At the PBEsol level, a 2D sheet of GeS₄Sb₂ (remark: doubtful) shows an E_vac − E_F of 5.0 eV.
According to PET-MAD-S 1.6 (machine-learned potential), monoclinic Al₂AsIn₂N₃ (space group Pm, #6) (shear strain of +1.12% between the [100] and [010] directions) has a strain energy E_s of 0.329 meV per atom and a shearing stress (τ) of 0.597 GPa.
At the PBE+D3(BJ) level, trigonal Al₄SSe₃ (space group P3m1, #156) (remark: doubtful) shows a cell volume per atom of 24 A^3/atom.
According to PBEsol, tetragonal CuInLa₂ (space group P4/mmm, #123) has a density of states within about 0.2 eV of the Fermi energy of 1.156 states/eV per atom and an average electron speed at the Fermi level of 2.572 10⁵ m/s.